HfZr<sub>2</sub>NbSi<sub>4</sub> (#47) was studied in PET-OMAD-S (machine-learned potential), where its lowest optical phonon at the zone centre (negative if imaginary) equals -67.66 cm⁻¹.
Within PET-MAD-S 1.6 (machine-learned potential), InAuSb2 (P-4m2) (remark: doubtful: it relaxed to a cell whose proportions differ from the given one's by over 8%) is found to have a bulk modulus of 40 GPa.
An atomically thin sheet of InSbSeTe<sub>2</sub> (on the lattice of BiSbSeTe2) was studied in hybrid DFT (HSE06), where its theoretical smallest direct gap equals 1.204 eV.
SnSiO<sub>4</sub> (#216) was studied in DFT (r2SCAN), where its Poisson's ratio (Hill average) equals 0.405, its longitudinal speed of sound in a polycrystal equals 7.511 km/s, its transverse speed of sound in a polycrystal equals 2.998 km/s and its elastic Debye temperature equals 359.8 K.